First-principles data

With rev-vdW-DF2, we obtain for Pd_Sc in ScSi(010) (Sc termination, depth 4.8 Å) (c < a < b setting) a height of Pd relative to the top atomic plane of the clean surface of -4.63 Å, a shift of Pd from its lattice site of 0.20 Å, a d_min(Pd–Si) of 2.50 Å, an AIM atomic charge q_Pd of -0.55 e and a maximum displacement of the host atoms of 0.08 Å.